## HgZnMg2SSe3 (Pm, monoclinic), under 1 GPa pressure
optB88-vdW results
m_e*: 0.12 m_0

## SnGeS2Se2 (Cm, monoclinic)
HSE06+D3 results
calculated E_g: 1.18 eV

## La2NAs (P4/nmm)
HSE results
remark: doubtful: it includes the strain energy of another functional's geometry
E_f: -1.56 eV/atom

## Co-Cu compound CoCu11 (C2/m, monoclinic)
r²SCAN results
ρ: 9.142 g/cm³
mean distance to the closest neighbouring atom: 2.526 Å
lattice parameter along the a axis: 8.396 Å
lattice parameter b: 7.615 Å
c: 4.377 Å
cell angle beta (conventional cell): 100.3 °

## indium arsenate (C222_1, orthorhombic)
r²SCAN results
remark: doubtful: two programs disagree under PBEsol
V/N: 14.6 Å³/atom

## Ba-Co-Ga compound BaCo2Ga5 (Immm, orthorhombic)
SevenNet-l3i5 (machine-learned potential) results
E_f: -0.38 eV/atom

## C22H18O2 (P-1), at 2 GPa
DD-PBE0 results
calculated lowest direct bandgap: 4.164 eV

## cesium hexafluoroscandate (Fm-3m, cubic)
GGA-PBEsol results
E_f: -3.28 eV/atom